DFT results

compound & space group & system & theory & result \\
\hline
cubic ordered In0.25Al0.75P & #215 & Re(Al) defect, ordered phase of the alloy & r2SCAN meta-GGA & Bader charge of the Re atom (defect charge +2) 0.74 e; Bader charge of the Re atom (defect charge +1) 0.67 e; Bader charge of the Re atom (defect charge 0) 0.57 e; Bader charge of the Re atom (defect charge -1) 0.46 e \\
monoclinic Al3N4Y & #8 & Re(Al) defect, alloy with ordered site occupancy, 2a crystallographic site with 4 adjacent nitrogen atoms, 1.96 Å away on average & r2SCAN meta-GGA & Bader charge of the Re atom (defect charge -2) 0.31 e \\